MgZnO2 (I41/amd), gap: G0W0, wavelength: 589, thickness: 500 | r2SCAN | calculated Kane energy at the minimum direct band gap 10.97 eV
AgS2O7 (C2/c) | r2SCAN | modulus of rigidity (G) 7 GPa | elastic modulus (E) 17 GPa
Ti2Fe2Os2AlSb (P-4m2, #115), (112) face, non-spin-polarized | r2SCAN | work function φ 4.5 eV
La8YGa7O24 (R-3, #148), (10-14) face | r2SCAN | γ_surf 1.2 J/m2
SrBe2P2 (I4/mmm, #139) | r2SCAN+rVV10 | net magnetic moment μ 0.0 μB/atom
ZnZrSe3 (P-3m1, #164) | r2SCAN | volume 26 Å³ per atom
Ba4CuNiTi2O12 (Cm, #8) | r2SCAN | modulus of rigidity (G) 67 GPa | elastic modulus (E) 171 GPa
Ca2Y4NiGaGe4 (P21/m, #11) | r2SCAN | largest site-resolved magnetic moment 0.09 Bohr magnetons | saturation magnetization 0.04 T | absolute spin polarisation at the Fermi level 50 %
Ru2TiAl (P4/mmm) | r2SCAN | B0 227 GPa
Ti3BN (Pnma) | r2SCAN | net magnetic moment μ 0.0 μB/atom
La8PdGe5 (I-4), interstitial N | r2SCAN | N binding energy (one added atom) 1.43 eV | relaxation volume Ω_rel of an interstitial nitrogen atom 1.3 Å³ | change in total cell magnetisation on addition of one nitrogen atom 0.00 Bohr magnetons
Sn2Ta2O7 (P1, #1), (100) face | r2SCAN+rVV10 | γ_surf 0.5 J/m2
Sc2Hf3Pt3Cu2Sn5 (C2, #5) | r2SCAN | calculated density 10.30 g cm⁻³ | ΔE vs. competing phases 30 meV per atom | cohesive energy per atom 5.42 eV per atom
hexagonal YGaO3 (P63cm, #185) | r2SCAN | enthalpy of formation -3.0 eV per atom
La7C54 (P-31m) | r2SCAN+rVV10 | net magnetic moment μ 0.0 μB/atom
WGa2 (Cmcm, #63), (101) face | r2SCAN | γ_surf 1.8 J/m2
Li2Ni23O24 (P2/m, #10) | r2SCAN+U | saturation magnetization 0.00 T | energy of the lowest non-ferromagnetic order relative to the ferromagnetic state -102 meV per magnetic atom
matlockite-type BiOI, (001) face | r2SCAN+D4 | γ_surf 0.1 J/m2
Al5SbAs4 (I-4) | DD-RSH-CAM with spin-orbit coupling | calculated band gap Eg 1.9 eV
cubic perovskite SrTaO3 (Pm-3m, #221) | r2SCAN | B0 201 GPa
NaCuS (P63/mmc) | r2SCAN | volume 18 Å³ per atom
Ti2Al3 (C2/m), (201) surface | PBEsol | work function φ 4.4 eV
Ti6PdGe (Pm-3, #200), He at an interstitial site (He_i) | r2SCAN | He binding energy (one added atom) -2.66 eV | relaxation volume Ω_rel of an interstitial helium atom 6.4 Å³ | change in total cell magnetisation on addition of one helium atom -5.03 Bohr magnetons
Be8Se9 (C2/c, #15) | r2SCAN+rVV10 | volume 18 Å³ per atom